Relaxed structures from a DFT study of interstitial Cu at the As core of the 90° Shockley partial in AlAs (F-43m)

They can include metastable forms and reference structures, such as a clean host or a free molecule. Learned potentials proposed many of the starting structures, and made any amorphous part.

The host after the guest has left (288 Al and 288 As atoms), relaxed in r2SCAN:
576
Lattice="19.6482 -19.728 0.0167 22.0094 19.728 -0.0284 0 0 16.0645" pbc="T T T"
Al 22.701 -16.016 0.048
As 15.613 -13.65 0.025
As 22.613 -13.556 0.023
Al 17.943 -12.79 0.031
Al 24.898 -12.677 0.008
As 10.972 -10.283 0.016
As 17.957 -10.314 0.015
Al 20.285 -9.474 0.01
As 20.351 -7.008 0.001
Al 8.618 -6.127 0.022
As 8.538 -3.658 0.036
Al 3.833 -2.867 0.043
As 25.431 -0.399 -0.008
Al 27.769 0.44 -0.002
As 7.611 2.9 0.008
Al 37.679 3.587 0.012
Al 23.503 3.7 -0.012
As 30.587 6.17 -0.016
Al 32.944 6.947 -0.009
Al 25.948 6.991 -0.01
As 25.992 9.457 -0.01
Al 21.372 10.249 -0.014
Al 28.319 10.284 -0.004
As 21.349 12.7 0.001
As 28.306 12.755 -0.002
Al 23.645 13.552 -0.001
As 23.544 16.009 0.018
Al 18.904 16.843 0.046
As 20.41 -16.865 0.053
As 3.475 -0.419 0.13
Al 1.137 0.411 0.101
Al 7.98 0.441 0.084
As 37.988 -0.478 0.216
Al 14.053 0.627 0.163
Al 11.504 0.655 1.536
Al 31.348 0.369 1.721
As 32.982 -3.932 1.908
As 12.255 -3.611 1.879
Al 28.617 -2.849 1.948
As 28.976 -0.403 1.944
As 31.718 2.813 1.938
As 10.933 2.991 1.942
As 16.939 -16.88 2.045
As 19.15 -13.573 2.035
As 26.047 -13.504 2
Al 14.449 -12.798 2.03
Al 21.461 -12.737 2.03
As 14.469 -10.307 2.018
As 21.455 -10.276 2.016
As 28.333 -10.238 1.982
Al 16.805 -9.476 2.024
Al 30.645 -9.471 1.982
Al 9.816 -9.418 2.028
Al 23.763 -9.425 2.009
As 16.866 -7.001 2.02
As 23.827 -6.97 1.997
As 30.657 -7.041 1.976
As 9.838 -6.918 2.028
Al 32.976 -6.337 1.955
Al 19.21 -6.181 2.011
Al 12.191 -6.106 1.962
Al 26.143 -6.131 1.983
As 19.351 -3.716 2.013
As 26.286 -3.676 1.975
Al 35.22 -3.074 2.028
Al 14.685 -2.871 1.979
Al 21.703 -2.873 2.004
As 15.173 -0.439 2.044
As 22.004 -0.421 2.015
Al 17.497 0.401 1.997
Al 24.362 0.425 2.024
As 4.207 2.877 2.036
As 17.73 2.851 1.989
As 24.645 2.88 2
Al 34.139 3.549 1.961
Al 20.049 3.686 1.99
Al 27.007 3.696 2.016
Al 6.458 3.78 1.992
Al 13.21 3.83 1.992
As 20.161 6.14 1.982
As 34.126 6.06 1.986
As 27.105 6.168 2.001
As 13.274 6.253 1.986
Al 15.594 6.988 1.984
Al 22.476 6.982 1.991
Al 29.451 6.972 2.017
Al 8.687 7.055 1.954
As 15.612 9.423 1.975
As 22.523 9.441 1.996
As 29.497 9.46 2.006
Al 17.916 10.229 1.976
Al 24.836 10.287 1.999
As 17.896 12.673 1.972
As 24.822 12.752 2.01
Al 20.18 13.526 1.999
Al 27.138 13.596 2.011
As 20.086 15.978 2.019
Al 22.355 16.842 2.021
Al 19.247 -16.034 2.055
As 5.05 -3.665 2.057
Al 7.368 -2.79 2.079
Al 4.661 0.437 2.107
Al 39.327 0.391 2.058
As 22.021 19.294 2.052
As 7.059 -0.334 2.209
As 34.835 -0.658 2.304
As 32.56 -0.627 3.575
As 11.791 -0.414 3.744
Al 31.964 -3.018 3.899
Al 11.179 -2.809 3.942
As 15.671 -13.573 4.04
As 22.619 -13.558 4.039
Al 17.992 -12.749 4.044
Al 24.913 -12.708 4.025
As 10.981 -10.291 4.025
As 17.984 -10.284 4.03
As 24.903 -10.254 4.014
Al 20.307 -9.456 4.024
Al 13.309 -9.437 4.019
Al 27.206 -9.421 3.996
As 20.371 -6.994 4.014
As 27.251 -6.974 3.992
As 13.343 -6.939 4
Al 15.704 -6.155 4.024
Al 29.563 -6.174 3.981
Al 22.695 -6.148 4.005
Al 8.682 -6.023 4.04
As 36.365 -3.837 4.025
As 15.806 -3.678 4.027
As 22.849 -3.693 3.998
As 29.64 -3.727 3.972
Al 18.198 -2.886 4.014
Al 25.186 -2.842 3.992
As 18.518 -0.435 4.048
As 25.555 -0.401 3.994
Al 14.069 0.422 4.042
Al 20.876 0.405 4.02
As 28.198 2.844 4.005
As 35.461 2.837 3.968
As 14.3 2.878 3.968
As 21.166 2.856 3.998
As 7.529 3.022 4.028
Al 30.604 3.575 4.001
Al 16.61 3.687 3.99
Al 23.501 3.706 4.001
Al 37.778 3.692 4.018
Al 9.809 3.834 3.983
As 16.708 6.135 3.987
As 30.632 6.082 4.009
As 23.623 6.168 3.997
As 9.833 6.267 3.957
Al 32.967 6.937 3.993
Al 19.02 6.955 3.987
Al 25.951 7.01 3.999
Al 12.133 7.05 3.99
As 19.059 9.404 3.981
As 12.144 9.479 3.983
As 26.011 9.483 4.004
Al 14.466 10.224 3.984
Al 21.359 10.254 3.998
Al 28.341 10.326 4.005
As 14.464 12.655 3.974
As 21.336 12.712 4.007
As 28.359 12.815 4.013
Al 16.76 13.456 3.993
Al 23.634 13.557 4.014
As 23.526 16.016 4.032
Al 18.948 16.817 4.028
As 20.418 -16.855 4.072
Al 22.716 -16.017 4.066
As 8.71 -3.498 4.06
Al 3.81 -2.865 4.057
As 3.476 -0.41 4.079
As 38.37 -0.447 4.118
Al 1.134 0.422 4.077
Al 27.972 0.369 4.065
Al 36.086 0.427 4.055
Al 8.015 0.628 4.318
Al 10.344 0.647 5.4
Al 32.652 0.326 5.937
As 10.945 2.971 5.946
Al 14.486 -12.757 6.044
Al 21.466 -12.738 6.05
As 14.485 -10.278 6.027
As 21.454 -10.277 6.035
As 28.337 -10.239 6.004
Al 16.821 -9.463 6.035
Al 30.647 -9.451 6.006
Al 9.816 -9.416 6.026
Al 23.76 -9.428 6.019
As 16.878 -6.994 6.022
As 23.821 -6.974 6.013
As 30.662 -7.015 5.999
As 9.839 -6.917 6.04
Al 32.972 -6.257 5.991
Al 19.22 -6.177 6.02
Al 12.19 -6.1 6.027
Al 26.136 -6.137 6.001
As 32.966 -3.82 5.977
As 19.362 -3.717 6.009
As 26.28 -3.69 5.995
As 12.249 -3.6 6.03
Al 21.714 -2.874 6.003
Al 35.212 -2.933 5.981
Al 28.591 -2.8 5.983
As 29.228 -0.451 5.997
As 35.021 -0.465 5.976
As 22.032 -0.426 5.999
Al 24.383 0.418 5.979
As 31.919 2.736 5.978
As 17.709 2.847 6.004
As 24.653 2.877 5.994
Al 34.245 3.647 5.985
Al 20.037 3.676 6
Al 27.015 3.699 5.984
Al 13.221 3.768 5.96
As 20.156 6.13 5.993
As 34.169 6.128 6.001
As 13.268 6.206 5.985
As 27.107 6.171 5.996
Al 8.689 7.049 5.979
Al 15.583 6.971 5.99
Al 22.469 6.979 6
Al 29.455 6.972 5.989
As 15.61 9.407 5.986
As 22.517 9.439 6.003
As 29.498 9.46 6.004
Al 17.92 10.204 5.992
Al 24.829 10.282 6.009
As 17.911 12.643 5.987
As 24.808 12.745 6.02
Al 20.184 13.527 6.017
Al 27.123 13.58 6.016
As 20.09 15.986 6.04
As 16.941 -16.861 6.088
Al 19.255 -16.032 6.087
As 19.157 -13.569 6.059
As 26.043 -13.504 6.051
As 5.016 -3.69 6.059
Al 14.663 -2.85 6.059
Al 7.324 -2.811 6.059
As 14.987 -0.39 6.148
Al 4.469 0.423 6.148
Al 17.385 0.403 6.058
Al 39.409 0.426 6.133
As 4.188 2.881 6.076
Al 6.452 3.777 6.061
Al 22.363 16.845 6.05
As 22.086 19.306 6.096
As 6.772 -0.403 6.179
As 10.337 -0.392 7.717
Al 27.881 0.374 7.867
Al 36.004 0.446 7.934
Al 30.576 3.594 7.942
Al 24.891 -12.687 8.046
As 10.973 -10.272 8.037
As 24.888 -10.242 8.033
Al 13.315 -9.462 8.038
Al 20.301 -9.459 8.043
Al 27.196 -9.426 8.012
As 13.371 -6.979 8.016
As 20.36 -6.996 8.034
As 27.235 -6.983 8.012
Al 15.724 -6.181 8.035
Al 22.685 -6.155 8.023
Al 29.546 -6.193 8.011
As 29.599 -3.753 7.999
As 36.338 -3.844 7.953
As 15.86 -3.715 8.026
As 22.828 -3.698 8.016
Al 31.912 -3.051 8.035
Al 18.232 -2.898 8.023
Al 10.864 -2.819 7.96
Al 25.163 -2.849 7.993
As 18.572 -0.451 8.011
As 25.492 -0.405 7.984
Al 20.911 0.402 8.002
As 28.175 2.845 7.969
As 7.608 2.9 8.044
As 21.168 2.855 8.005
As 35.432 2.859 8.028
As 14.324 3.022 8.01
Al 16.654 3.732 8.012
Al 23.503 3.699 7.996
Al 9.844 3.813 7.954
As 30.62 6.097 7.975
As 9.831 6.246 7.984
As 16.724 6.169 8.003
As 23.617 6.161 8.005
Al 12.136 7.023 7.994
Al 19.038 6.959 8.002
Al 25.946 6.993 8.002
Al 32.95 6.962 7.989
As 19.075 9.399 7.994
As 12.142 9.457 7.993
As 25.991 9.46 8.014
Al 14.462 10.209 7.99
Al 21.37 10.256 8.012
Al 28.318 10.286 8.011
As 14.454 12.642 7.98
As 21.347 12.712 8.021
As 28.304 12.758 8.025
Al 16.749 13.444 7.976
Al 23.642 13.562 8.035
Al 18.916 16.802 8.041
As 20.392 -16.866 8.12
Al 22.691 -16.025 8.098
As 15.662 -13.572 8.069
As 22.605 -13.564 8.066
Al 17.985 -12.751 8.067
As 17.976 -10.284 8.051
Al 8.617 -6.127 8.052
As 8.535 -3.657 8.069
Al 3.824 -2.86 8.088
As 38.279 -0.461 8.129
Al 7.97 0.442 8.126
Al 37.755 3.692 8.066
As 23.534 16.023 8.062
As 3.429 -0.415 8.198
Al 1.07 0.408 8.195
Al 14.054 0.626 8.194
As 32.413 -0.641 8.283
As 34.616 -0.671 9.553
Al 11.505 0.652 9.573
As 12.257 -3.613 9.911
Al 35.169 -3.075 9.924
As 26.042 -13.508 10.038
As 28.325 -10.245 10.018
Al 30.638 -9.482 10.02
Al 23.75 -9.437 10.046
As 30.642 -7.053 10.018
As 23.809 -6.982 10.034
Al 32.962 -6.355 10.027
Al 19.208 -6.184 10.044
Al 12.191 -6.107 9.996
Al 26.123 -6.144 10.022
As 32.941 -3.947 10.033
As 19.35 -3.719 10.043
As 26.245 -3.69 10.016
Al 14.687 -2.871 10.011
Al 21.702 -2.875 10.026
Al 28.565 -2.869 10.013
As 22.001 -0.423 10.025
As 28.813 -0.413 9.986
Al 17.504 0.4 10.023
Al 24.358 0.423 9.993
As 31.667 2.83 10.005
As 17.733 2.85 10.016
As 24.643 2.877 10.002
As 10.934 2.987 9.975
Al 34.076 3.625 9.987
Al 20.052 3.683 10.017
Al 27.005 3.692 9.976
Al 6.457 3.777 10.03
Al 13.21 3.825 10.025
As 20.163 6.137 10.015
As 34.098 6.11 10.002
As 13.272 6.247 10.018
As 27.105 6.163 10.002
Al 8.683 7.049 9.991
Al 15.593 6.978 10.012
Al 22.477 6.982 10.016
Al 29.451 6.969 9.987
As 15.611 9.41 10
As 22.522 9.443 10.022
As 29.497 9.457 10.011
Al 17.923 10.192 9.996
Al 24.836 10.286 10.025
As 17.911 12.625 9.969
As 24.819 12.752 10.042
Al 20.179 13.51 10.026
Al 27.136 13.594 10.041
As 20.076 15.967 10.043
As 16.889 -16.901 10.136
Al 19.221 -16.058 10.129
As 19.128 -13.596 10.084
Al 14.439 -12.801 10.072
Al 21.444 -12.753 10.073
As 14.466 -10.31 10.058
As 21.441 -10.291 10.054
Al 16.802 -9.48 10.061
Al 9.814 -9.418 10.052
As 16.865 -7.004 10.055
As 9.838 -6.919 10.057
As 5.045 -3.665 10.094
Al 7.364 -2.792 10.114
As 15.18 -0.439 10.073
Al 31.119 0.409 10.065
As 4.206 2.874 10.08
Al 22.337 16.839 10.073
As 7.043 -0.337 10.249
Al 4.639 0.432 10.159
Al 39.151 0.376 10.225
As 21.894 19.284 10.177
As 11.806 -0.419 11.776
Al 34.405 0.366 11.78
As 36.36 -3.921 11.902
As 24.897 -10.257 12.049
Al 27.201 -9.422 12.031
As 20.349 -7.02 12.049
As 27.243 -6.974 12.03
As 13.341 -6.943 12.035
Al 22.673 -6.165 12.041
Al 29.556 -6.177 12.025
As 22.818 -3.707 12.035
As 29.633 -3.725 12.025
Al 18.198 -2.888 12.045
Al 25.148 -2.856 12.027
Al 31.94 -2.947 12.01
Al 11.183 -2.812 11.974
As 25.431 -0.404 12.025
Al 20.882 0.403 12.043
Al 27.766 0.439 12.02
As 35.174 2.741 11.993
As 14.305 2.876 12
As 21.17 2.855 12.027
As 28.117 2.887 12.014
Al 16.616 3.682 12.021
Al 23.506 3.701 12.016
Al 30.487 3.691 12.01
Al 9.812 3.83 12.016
As 16.713 6.129 12.016
As 23.627 6.165 12.021
As 30.586 6.161 12.019
As 9.832 6.261 11.99
Al 12.132 7.038 12.024
Al 19.024 6.951 12.023
Al 25.957 7.002 12.015
Al 32.939 6.95 12.027
As 19.059 9.401 12.018
As 12.14 9.463 12.016
As 26.012 9.475 12.028
Al 14.465 10.184 12.017
Al 21.361 10.249 12.03
Al 28.343 10.318 12.023
As 14.466 12.603 12.009
As 21.331 12.707 12.042
As 28.361 12.807 12.038
Al 16.759 13.388 11.968
Al 23.63 13.55 12.049
As 20.414 -16.869 12.126
Al 22.712 -16.022 12.106
As 15.583 -13.695 12.085
As 22.61 -13.565 12.078
Al 17.92 -12.817 12.084
Al 24.906 -12.712 12.061
As 10.972 -10.282 12.06
As 17.948 -10.338 12.065
Al 20.276 -9.487 12.059
Al 13.303 -9.442 12.057
Al 15.701 -6.159 12.058
Al 8.683 -6.029 12.071
As 15.806 -3.68 12.059
As 8.714 -3.504 12.089
Al 3.801 -2.87 12.096
As 32.132 -0.484 12.058
As 3.436 -0.417 12.127
As 18.523 -0.436 12.077
Al 14.08 0.42 12.074
As 7.535 3.019 12.06
Al 37.611 3.528 12.087
As 23.515 16.01 12.074
Al 18.939 16.703 12.092
Al 1.076 0.404 12.16
Al 8.032 0.626 12.341
As 38.075 -0.615 12.377
Al 10.357 0.647 13.423
As 35.755 -0.648 13.526
Al 35.341 -3.063 13.914
As 28.344 -10.232 14.035
Al 30.655 -9.447 14.038
As 23.81 -6.98 14.048
As 30.683 -7.007 14.026
Al 33 -6.261 14.015
Al 26.125 -6.141 14.038
As 33.047 -3.821 13.983
As 19.349 -3.728 14.045
As 26.251 -3.687 14.037
Al 21.697 -2.882 14.043
Al 28.569 -2.856 14.035
As 22.003 -0.431 14.043
As 28.839 -0.404 14.047
Al 24.336 0.431 14.039
As 17.715 2.847 14.038
As 31.617 2.842 14.029
As 24.63 2.884 14.034
As 10.951 2.97 13.978
Al 34.024 3.574 14.031
Al 20.044 3.676 14.036
Al 26.978 3.718 14.032
Al 13.227 3.765 13.993
As 20.159 6.133 14.032
As 34.089 6.074 14.042
As 13.272 6.201 14.018
As 27.095 6.184 14.034
Al 15.59 6.957 14.023
Al 22.477 6.973 14.033
Al 29.434 7.005 14.033
Al 8.694 7.054 14.011
As 15.617 9.388 14.019
As 22.519 9.433 14.037
As 29.49 9.482 14.04
Al 17.915 10.217 14.025
Al 24.834 10.27 14.04
As 17.893 12.661 14.017
As 24.811 12.733 14.05
Al 27.127 13.567 14.046
As 16.887 -16.942 14.116
Al 19.205 -16.064 14.115
As 19.121 -13.601 14.09
As 26.049 -13.5 14.081
Al 14.423 -12.819 14.081
Al 21.438 -12.756 14.081
As 14.459 -10.325 14.06
As 21.438 -10.293 14.067
Al 16.795 -9.494 14.068
Al 9.815 -9.417 14.068
Al 23.748 -9.436 14.053
As 16.864 -7.018 14.054
As 9.839 -6.919 14.076
Al 19.206 -6.192 14.054
Al 12.19 -6.1 14.06
As 5.024 -3.701 14.084
As 12.252 -3.601 14.062
Al 7.33 -2.818 14.085
Al 14.665 -2.849 14.091
Al 17.394 0.403 14.092
Al 31.181 0.393 14.072
As 4.204 2.88 14.101
Al 6.462 3.782 14.09
Al 20.182 13.502 14.066
As 20.076 15.949 14.118
Al 22.34 16.835 14.092
As 6.793 -0.409 14.196
As 14.995 -0.389 14.183
Al 4.499 0.423 14.159
As 21.98 19.288 14.159
Al 39.236 0.33 14.317
As 10.344 -0.391 15.741
As 32.579 -0.485 15.832
Al 27.209 -9.407 16.041
As 13.368 -6.983 16.046
As 27.265 -6.958 16.038
Al 29.583 -6.155 16.032
As 36.327 -3.817 16.033
As 29.706 -3.702 16.01
Al 25.15 -2.852 16.048
Al 32.025 -2.887 15.978
Al 10.866 -2.819 15.99
Al 35.295 0.229 15.993
As 35.31 2.724 16.001
As 21.169 2.855 16.047
As 28.121 2.892 16.047
As 14.328 3.023 16.045
Al 16.658 3.733 16.047
Al 30.495 3.702 16.044
Al 9.847 3.813 15.984
As 9.834 6.246 16.014
As 16.726 6.17 16.041
As 23.619 6.161 16.047
Al 12.138 7.022 16.024
Al 19.036 6.973 16.038
As 19.067 9.42 16.036
As 12.146 9.455 16.023
Al 14.468 10.195 16.017
As 14.468 12.62 15.998
Al 16.743 13.468 16.025
As 24.9 -10.229 16.061
Al 13.31 -9.467 16.068
Al 15.72 -6.185 16.065
Al 22.677 -6.162 16.059
As 15.857 -3.718 16.059
As 22.817 -3.702 16.055
Al 18.227 -2.9 16.06
As 18.569 -0.452 16.053
Al 20.907 0.403 16.055
